DFT results

Within HSE12s, the (11-20) surface plane of NiCu5 in P-3m1 (7.5 Å thick film) is found to have a magnetic moment of 0.17 μB per atom.
Within DFT (PBEsol), a sheet of VPtS4 in C2/m (1 layer) is found to have a magnetic moment of 0.17 μB per atom.